Computed values

Within r2SCAN+SOC, a neutral vacant nitrogen site (VN) in Ca2IrCuN (P4/mmm) (30-atom supercell, referenced to the pure elements) (remark: doubtful: it includes the strain energy of another functional's geometry) is found to have a formation energy of 3.1 eV.

Zn26Cd (C2/m) was studied in r2SCAN, where its electronic DOS in a window of about ±0.4 eV centered on the Fermi energy equals 0.191 states/eV per atom.

The (001) surface of PdNi4Cu4 (I4/mmm) (7.1 Å film) was studied in optPBE-vdW (remark: doubtful: it includes the strain energy of another functional's geometry), where its surface energy per unit area equals 1.9 J m-2.

a Sc4AgZn5(110) slab (P4/mmm) (thickness t = 4.6 Å) was studied in HSE06, where its work function equals 3.8 eV.

A cadmium substitutional on aluminum (CdAl) in RuCuAl2 (Fm-3m) (site fraction 1/16) was studied in rev-vdW-DF2, where its electronic DOS in a window of about ±0.4 eV centered on the Fermi energy equals 0.435 states/eV per atom.

a MgTi2Pt2(100) slab (P4/mbm) (thickness t = 11.3 Å) was studied in PBEsol, where its surface energy per unit area equals 2.4 J m-2.

A sheet of CuP2BiSe6 (R-3) (2 layers) was studied in r2SCAN+rVV10, where its electron affinity χ equals 4.0 eV.

As substituting for Al (next to 2 Al and 10 Pt) in Pt5Al3 (Pbam) (1 in 12) was studied in PBEsol, where its substitution energy equals 2.8 eV.

Within HSE06, an InAl2NAs2(010) slab (Cm) (thickness t = 3.7 Å) is found to have an electron affinity χ of 3.6 eV.

CdSe (Fm-3m) was studied in PBEsol, where its electronic DOS in a window of about ±0.4 eV centered on the Fermi energy equals 0.332 states/eV per atom.

A boron substitutional on silicon (BSi) in chalcopyrite cadmium silicon phosphide (25% B-doped) was studied in r2SCAN, where its unit-cell edge length a equals 5.637 Å, its unit-cell edge length c equals 10.15 Å, its average nearest-neighbor distance at the 4-coordinate dopant site equals 2.017 Å and its change in average atomic volume equals -5.149 %.

Within r2SCAN, a neutral vacant strontium site (VSr) in SrAuAl4Ge2 (R-3m) (32-atom supercell, referenced to the pure elements) is found to have a formation energy of 3.5 eV.

Within HSE06, a MgSc3Zn(010) slab (Cmcm) (thickness t = 9.5 Å) is found to have an electronic DOS in a window of about ±0.2 eV centered on the Fermi energy of 0.814 states/eV per atom.

Within vdW-DF2, Si substituting for Ga in BaPd3Ga2 (P6/mmm) (1 in 12) is found to have an electronic DOS in a window of about ±0.4 eV centered on the Fermi energy of 0.378 states/eV per atom.

Within HSE06, a two-dimensional (2D) nanosheet of Sb2SeTe2 is found to have a calculated largest eigenvalue gap in the neighborhood of the Fermi level of 0.927 eV and a calculated energy of the lowest unoccupied state relative to the highest occupied state of 0.927 eV.

Within PBEsol, a neutral vacant tungsten site (VW) in K3WS4 (I-43m) (supercell size: 32 atoms) (remark: doubtful: the average over energy may be far from the value at the Fermi level itself, and can even change the other way) is found to have an electronic DOS in a window of about ±0.4 eV centered on the Fermi energy of 0.439 states/eV per atom.

SnSi3C (C2/m) was studied in vdW-DF3-opt2, where its electronic DOS in a window of about ±0.4 eV centered on the Fermi energy equals 0.305 states/eV per atom.

Within r2SCAN, a CaRh2GaGe(100) slab (I4mm) (thickness t = 4.2 Å) is found to have an electronic DOS in a window of about ±0.2 eV centered on the Fermi energy of 0.666 states/eV per atom.

Within SevenNet-l3i5 (machine-learned potential), W2Al (P-3m1) is found to have a wavenumber of the lowest-lying optical phonon at the Brillouin zone centre (negative if imaginary) of 71.93 cm-1.

Within LDA, CaPbCu2As2F2 (Imma) is found to have an electronic DOS in a window of about ±0.4 eV centered on the Fermi energy of 0.379 states/eV per atom.

Neutral krypton at an interstitial site (Kr_{i}) in H4CoO2Br2 (C2/m) (supercell size: 27 atoms) was studied in PBEsol, where its total magnetization of the cell equals 9 μB and its largest on-site spin moment equals 2.433 μB.

The (110) surface of TiRuRhZn (P4mm) (8.6 Å film) was studied in LDA (remark: doubtful: it includes the strain energy of another functional's geometry), where its surface energy per unit area equals 2.4 J m-2.

Sr2AuGe3 (Fmmm) was studied in optB88-vdW, where its electronic DOS in a window of about ±0.4 eV centered on the Fermi energy equals 0.265 states/eV per atom.

A lithium substitutional on palladium (LiPd) in La2PdAgSb4 (P-4m2) (site fraction 1/4) was studied in r2SCAN, where its unit-cell edge length a equals 4.425 Å, its unit-cell edge length c equals 10.76 Å, its average nearest-neighbor distance at the 4-coordinate dopant site equals 2.833 Å and its change in average atomic volume equals 0.434 %.

an InAl2P2Sb(11-20) slab (P3m1) (thickness t = 8.1 Å) was studied in r2SCAN+SOC, where its E_vac − E_VBM equals 5.1 eV.

Within PBEsol+D3(BJ), a two-dimensional (2D) nanosheet of InSiS3 (C2/m) (2-layer slab) is found to have a mh* (harmonic average over directions) of 0.851 m_e.

MoVS3Se (P3m1) was studied in HSE06+D3(BJ), where its electronic DOS in a window of about ±0.4 eV centered on the Fermi energy equals 0.068 states/eV per atom, its spin polarization around the Fermi energy equals -26.95 % and its largest on-site spin moment equals 1.039 μB.

a Nb5Bi(100) slab (Cmmm) (thickness t = 9.2 Å) was studied in rMS-RPBEl (remark: doubtful: it includes the strain energy of another functional's geometry), where its surface energy per unit area equals 1.8 J m-2.

a LaFeSi2(100) slab (Cmcm) (thickness t = 6.2 Å) was studied in r2SCAN, where its magnetic moment equals 0.6 μB/atom.

A neutral vacant carbon site (VC) (next to 4 Nb and 2 Ta) in ordered Ta0.5Nb1.5C (Pmn2_1) (supercell size: 24 atoms) was studied in r2SCAN+SOC, where its electronic DOS in a window of about ±0.4 eV centered on the Fermi energy equals 0.473 states/eV per atom.

A sheet of PdF4 (Cmce) (3 layers) was studied in MS1, where its calculated VBM–CBM gap equals 0.0 eV.

ordered GeSe0.5Te0.5 (P2_1/m) was studied in HSE06, where its calculated smallest direct gap equals 0.592 eV.